{"compound": "substitutional Ni at the Co site 0.1 Å below the Co/Si-terminated CoSi(100) surface", "method": "rev-vdW-DF2", "remark": "this method missed its lab check on pure metals", "segregation energy ΔE_seg referenced to a like site 4.3 Å beneath the surface (negative values favour this site) [eV]": -0.39}
{"compound": "W solute atom at the Σ3 (112) symmetric tilt grain boundary about [1-10] in fcc Rh", "system": "A = 0.71 nm² per solute", "method": "DFT (r2SCAN)", "remark": "only its sign was checked against measurements", "Rice-Wang ΔW_sep per solute, most favorable free-surface site on either side of the fracture (< 0 embrittling) [eV]": -0.30, "Δ(2γ_int), solute at its most stable site on either fracture surface [J/m2]": -0.07}
{"compound": "amorphous MoO3 slab with a surface OH density of 4.1 per nm², modeling the native oxide on molybdenum", "system": "reaction Hf(NMe2)4 → Hf(NMe2)3* + NMe2* (Hf(NMe2)4 = tetrakis(dimethylamido)hafnium) at a full inhibitor layer of (dimethylamino)trimethylsilane (bound by SiMe3(NMe2) + H* → SiC3H9* + C2H7N; 2.7 per nm²), less one molecule per cell,, 1.46 nm² slab cell, gas phase at 10 Pa", "method": "transition-state theory on rev-vdW-DF2//r2SCAN+rVV10", "remark": "not checked against measurements; from a constrained structure, not a true saddle; one patch of a glass that a learned potential made; the product can fall back, so it assumes a further step that takes 1 s; with estimated vibrations", "log10 of net reaction events per site per second at 150 °C, disregarding competing reactions": -8.3, "log10 of net reaction events per site per second at 250 °C, disregarding competing reactions": -9.8, "log10 of net reaction events per site per second at 350 °C, disregarding competing reactions": -10.8}
{"compound": "the gas-phase dissociative electron attachment e⁻ + Co(SiH3)(CO)4 → Co(CO)4⁻ + SiH3", "method": "PBE0-D3(BJ)//ωB97X-D3(BJ)", "remark": "not checked against measurements; the double hybrid and the other functionals disagree", "thermochemical threshold at 0 K [eV]": -0.24}
{"compound": "Si vacancy on Ni/Si-terminated fluorite NiSi2(331)", "system": "bulk-terminated, minimum-surface-energy termination", "method": "DFT (r2SCAN)", "remark": "this method missed its lab check on pure metals' adatoms; this ideal face wouldn't be stable in equilibrium", "migration energy along [-110] [eV]": 1.00, "migration energy E_m for motion across [-110] [eV]": 1.74}
{"compound": "AlSb", "system": "Fe at an interstitial site (Fe_i)", "method": "hybrid DFT (HSE06)", "remark": "a lower state may be missing; this method missed its lab check on levels", "zero-phonon energy for hole capture at a centre of charge 0 [eV]": 1.33, "reorganisation energy λ for hole capture by a centre of charge 0 [eV]": 0.10, "emission peak energy for radiative hole capture in charge state 0 [eV]": 1.23, "300 K emission peak width (FWHM) for capture of a VBM hole by the 0 charge state [eV]": 0.17}
{"compound": "amorphous InGaZnO4 (cooled at 3 K/ps)", "system": "O atom (neighbours Ga at 1.89 Å (which has 4 O), Zn at 1.96 Å (4 O), Zn at 2.02 Å (4 O), Ga at 2.09 Å (3 O); 3.23 Å from the defect) at an O vacancy holding one H (charge -1; as H on metal; the missing O was bonded to 2 Ga and 1 Zn; nearest metals Ga at 1.6 Å, Zn at 1.7 Å, Ga at 2.1 Å, Ga at 3.1 Å and Zn at 3.5 Å)", "method": "LAK on r2SCAN geometries", "remark": "such values missed their lab check; a learned potential made the glass; it may ionize in a larger cell; metals trap two of the electrons, and in HSE06 such forms are almost never as stable as charge +1; the sign means little, as η is near 1", "C_Q(¹⁷O) [MHz]": 2.77, "quadrupole asymmetry parameter η": 0.95}
{"compound": "α-AlF3 (11-20)", "system": "ligand transfer F* + HCl → Cl* + HF, which hands Cl to a top Al atom (originally bonded to 5 F), surface unit cell of 1.39 nm²", "method": "r2SCAN+rVV10", "new chlorine–aluminum bond length in the product [Å]": 2.10}